Calculated properties

Formula  Symmetry  System  measured  Functional  Remark  Computed bandgap energy [eV]
ordered GaP$_{0.2}$Sb$_{0.8}$  Imm2, no. 44  -  -  Hartree-Fock  doubtful  6.08
ordered In$_{0.8}$Al$_{0.2}$As  I$\bar{4}$m2, no. 119  -  -  LC-ωPBE  -  4.99
ordered PbCdS$_{0.5}$Se$_{1.5}$  R3m, no. 160  -  -  LAK  -  0.96
fluorite-type strontium chloride  Fm$\bar{3}$m, no. 225  (111)-plane biaxial strain: +1.2%  unstrained SrCl2 (Fm-3m): band gap = 7.5 eV  GW (G0W0 from LDA)  -  7.55
WCu2Ni  Pmmm  -  -  LDA  -  0.00
BeMg$_3$Te$_4$  Cm, no. 8  -1.5% uniaxial deformation along [010], cell otherwise fixed  -  CAM-B3LYP  -  5.96
gallium vanadate  I$\bar{4}$, no. 82  under 4 GPa pressure  -  HSE06  -  4.99
Nd$_2$Ni$_2$Ga  Immm, no. 71  -  -  MVS  -  0.00